First-principles data

gas-phase oxygen transfer RhCp + N2O → RhOCp + N2
functional: r²SCAN-D4//ωB97X-D3(BJ)
remark: the same calculation in ωB97M-V missed its lab check on activation energies
ΔH‡ (298 K, triplet path, vs. separated reactants): -71.4 kJ/mol

gas-phase reaction Se(NEt2)2 → Se(NHEt)(NEt2) + C2H4
functional: r²SCAN-D4//PBE0-D3(BJ)
remark: not checked against measurements
ΔH‡_298K for a single step: 240.1 kJ/mol

bimolecular gas-phase addition step H2O + MoOF4 → Mo(OH)2F4
functional: PW6B95-D3(BJ)//ωB97X-D3(BJ)
remark: not checked against measurements
298 K activation enthalpy for the singlet channel measured from the separated-reactant asymptote: 103.5 kJ/mol

the gas-phase reaction Zn(OMe)2 → ZnH(OMe) + HCHO
functional: ωB97M-V//PBE0-D3(BJ)
remark: not checked against measurements
ΔH‡_298K for a single step: 155.1 kJ/mol
one-step Gibbs energy of the transition state relative to the reactants at 298 K and 1 bar: 158 kJ/mol
one-step Gibbs energy of the transition state relative to the reactants at 500 K and 1 bar: 159 kJ/mol
one-step Gibbs energy of the transition state relative to the reactants at 700 K and 1 bar: 161 kJ/mol

gas-phase reaction Zn(iPr)2 → ZnH(iPr) + propene
functional: CCSD(T)//PBE0-D3(BJ)
remark: not checked against measurements
ΔH‡_298K for a single step: 185.3 kJ/mol

gas-phase reaction HF + cyclo[OSiH2OSiH2OSiH2] → HOSiH2OSiH2OSiH2F, second reactant: a molecular model of a siloxane ring of three Si; surface modeled: silica
functional: r²SCAN-D4//ωB97X-D3(BJ)
remark: not checked against measurements
298 K activation enthalpy for the singlet channel measured from the separated-reactant asymptote: 54.4 kJ/mol

gas-phase reaction HfCl4 + Si(OCH3)(OSiH3)3 → Hf(OSi(OSiH3)3)Cl3 + CH3Cl, second reactant: a molecular model of a methoxy group; surface modeled: silica
functional: PBE0-D3(BJ)//ωB97X-D3(BJ)
remark: not checked against measurements; another of the model's groups binds in the highest saddle, which may lie too low
298 K activation enthalpy for the singlet channel measured from the separated-reactant asymptote: 141.3 kJ/mol

gas-phase oxidative addition Rh(C2H4)(acac) + H2O → RhH(C2H4)(acac)(OH), acac: acetylacetonate
functional: ωB97M-V//ωB97X-D3(BJ)
remark: this method missed its lab check on activation energies
298 K activation enthalpy for the singlet channel measured from the separated-reactant asymptote: 15.3 kJ/mol

the gas-phase reaction Sb(OtBu)3 + H2O → Sb(OH)(OtBu)2 + tBuOH
functional: PBE0-D3(BJ)
remark: not checked against measurements; the barrier from the reactants' complex may be much higher
ΔH‡ (298 K), one step, relative to separated reactants: 36.9 kJ/mol
Eyring activation entropy of one step at 298 K and 1 bar, with separated reactants as reference: -170 J/(mol K)

vapor-phase conversion of MoCl5 and Zn(C2H5)2 into Mo(C2H5)Cl4 and Zn(C2H5)Cl by exchange of ligands
functional: PBE0-D3(BJ)//ωB97X-D3(BJ)
remark: not checked against measurements
activation enthalpy at 298 K relative to the separated reactants on the doublet surface: -24.3 kJ/mol

gas-phase reaction Si(NHMe)4 → SiH(NHMe)3 + HN=CH2
functional: ωB97M(2)//PBE0-D3(BJ)
remark: not checked against measurements
ΔH‡_298K for a single step: 331.9 kJ/mol

gas-phase reaction Al(C2H5)2(CH3) → AlH(C2H5)(CH3) + C2H4
functional: RPBE//PBE0-D3(BJ)
remark: the same calculation in ωB97M-V missed its lab check on main-group barriers
activation enthalpy ΔH‡ at 298 K, one step: 113.5 kJ/mol

the gas-phase abstraction ZrF4 + H → ZrF3 + HF
functional: PBE0-D3(BJ)//ωB97X-D3(BJ)
remark: the same calculation in ωB97M-V missed its lab check on activation energies; the saddle lies below the separated products
activation enthalpy at 298 K relative to the separated reactants on the doublet surface: 81.9 kJ/mol

gas-phase reaction Se(NHtBu)2 → Se(NH2)(NHtBu) + Me2C=CH2
functional: ωB97M-V//PBE0-D3(BJ)
remark: not checked against measurements
ΔH‡_298K for a single step: 288.8 kJ/mol
one-step Gibbs energy of the transition state relative to the reactants at 298 K and 1 bar: 287 kJ/mol
one-step Gibbs energy of the transition state relative to the reactants at 500 K and 1 bar: 286 kJ/mol
one-step Gibbs energy of the transition state relative to the reactants at 700 K and 1 bar: 284 kJ/mol

gas-phase reaction W(NEt2)6 + H2O → W(NEt2)5(OH) + HNEt2
functional: r²SCAN-D4//PBE0-D3(BJ)
remark: not checked against measurements; the barrier from the reactants' complex may be much higher
ΔH‡ (298 K), one step, relative to separated reactants: 212.5 kJ/mol

gas-phase reaction InMe2(iBu) → InHMe2 + Me2C=CH2
functional: r²SCAN-D4//PBE0-D3(BJ)
remark: not checked against measurements
ΔH‡_298K for a single step: 114.6 kJ/mol

metathesis reaction PtCl2(CO)2(g) + SiH3N(CH3)2(g) → Pt(N(CH3)2)Cl(CO)2(g) + SiH3Cl(g)
functional: PBE0-D3(BJ)//ωB97X-D3(BJ)
remark: not checked against measurements
298 K activation enthalpy for the singlet channel measured from the separated-reactant asymptote: 43.5 kJ/mol

gas-phase reaction Sc(NEtMe)3 → ScH(NEtMe)2 + MeN=CHMe
functional: r²SCAN-D4//PBE0-D3(BJ)
remark: not checked against measurements; the saddle lies below the separated products
ΔH‡_298K for a single step: 83.4 kJ/mol

the gas-phase reaction W(OEt)6 + H2O → W(OH)(OEt)5 + EtOH
functional: ωB97M(2)//PBE0-D3(BJ)
remark: not checked against measurements; the barrier from the reactants' complex may be much higher
ΔH‡ (298 K), one step, relative to separated reactants: 60.5 kJ/mol

gas-phase reaction HF + Si(OH)(OSiH3)3 → H2O + SiF(OSiH3)3, second reactant: a molecular model of a lone silanol; surface modeled: silica
functional: ωB97M-V//ωB97X-D3(BJ)
remark: not checked against measurements
298 K activation enthalpy for the singlet channel measured from the separated-reactant asymptote: 58.8 kJ/mol

gas-phase oxidative addition Ru(PhEt) + H2O → RuH(PhEt)(OH), PhEt: ethylbenzene
functional: r²SCAN-D4//ωB97X-D3(BJ) (ωB97X-V for some structures)
remark: the same calculation in ωB97M-V missed its lab check on activation energies
298 K activation enthalpy for the singlet channel measured from the separated-reactant asymptote: -10.3 kJ/mol

the gas-phase reaction Al(CH3O)Cl2 → AlHCl2 + HCHO
functional: RPBE//PBE0-D3(BJ)
remark: the same calculation in ωB97M-V missed its lab check on main-group barriers; the saddle lies below the separated products
activation enthalpy ΔH‡ at 298 K, one step: 165.5 kJ/mol

gas-phase abstraction Ir(MeCp)(chd) + NH2 → Ir(cyclo[C(CH2)CHCHCHCH])(chd) + NH3, chd: 1,3-cyclohexadiene
functional: r²SCAN-D4//ωB97X-D3(BJ)
remark: the same calculation in ωB97M-V missed its lab check on activation energies
activation enthalpy at 298 K relative to the separated reactants on the doublet surface: 0.6 kJ/mol

gas-phase reaction MoH2Cp2 + C6H5OH → MoH(OC6H5)Cp2 + H2, second reactant: a molecular model of a phenolic hydroxyl; surface modeled: an oxidised carbon mask, or a resist
functional: PW6B95-D3(BJ)//ωB97X-D3(BJ)
remark: not checked against measurements
298 K activation enthalpy for the singlet channel measured from the separated-reactant asymptote: 159.7 kJ/mol

gas-phase reaction GaCl2(NHiPr) → GaCl2(NH2) + propene
functional: r²SCAN-D4//PBE0-D3(BJ)
remark: not checked against measurements; the program warned about an electronic state
ΔH‡_298K for a single step: 273.6 kJ/mol

the gas-phase reaction WCl4 + H2 → WHCl3 + HCl
functional: CCSD(T)//PBE0-D3(BJ)
remark: not checked against measurements; oxidative addition wasn't searched
ΔH‡ (298 K), one step, relative to separated reactants: 123.7 kJ/mol

gas-phase reaction Si3H8 + NH3 → SiH2(SiH3)(NH2) + SiH4
functional: ωB97M-V//PBE0-D3(BJ)
remark: not checked against measurements; the barrier from the reactants' complex may be much higher
ΔH‡ (298 K), one step, relative to separated reactants: 147.8 kJ/mol
Δ‡G (one step, 298 K, 1 bar, from separated reactants): 191 kJ/mol
Δ‡G (one step, 500 K, 1 bar, from separated reactants): 220 kJ/mol
Δ‡G (one step, 700 K, 1 bar, from separated reactants): 249 kJ/mol

gas-phase reaction GaH2(NEt2) → GaH3 + EtN=CHMe
functional: ωB97M(2)//PBE0-D3(BJ)
remark: not checked against measurements
ΔH‡_298K for a single step: 141.6 kJ/mol

gas-phase reaction SiMe(NMe2)3 + NH3 → SiMe(NH2)(NMe2)2 + HNMe2
functional: ωB97M(2)//PBE0-D3(BJ)
remark: not checked against measurements; the barrier from the reactants' complex may be much higher
ΔH‡ (298 K), one step, relative to separated reactants: 151.6 kJ/mol

gas-phase abstraction pathway from Si(CH3)4 + OH to Si(CH2)(CH3)3 + H2O
functional: ωB97M-V//ωB97X-D3(BJ)
remark: this method missed its lab check on activation energies
activation enthalpy at 298 K relative to the separated reactants on the doublet surface: 0.6 kJ/mol

gas-phase reaction BMe2(StBu) → BMe2(SH) + Me2C=CH2
functional: PBE0-D3(BJ)
remark: not checked against measurements
ΔH‡_298K for a single step: 226.4 kJ/mol
single-step entropy of activation, ΔS‡, at 298 K and 1 bar: 28 J/(mol K)

the gas-phase reaction PH2(vinyl) → PH + C2H4
functional: ωB97M-V//PBE0-D3(BJ)
remark: not checked against measurements; spin-contaminated; the products need a change of spin
ΔH‡_298K for a single step: 221.2 kJ/mol
one-step Gibbs energy of the transition state relative to the reactants at 298 K and 1 bar: 221 kJ/mol
one-step Gibbs energy of the transition state relative to the reactants at 500 K and 1 bar: 220 kJ/mol
one-step Gibbs energy of the transition state relative to the reactants at 700 K and 1 bar: 220 kJ/mol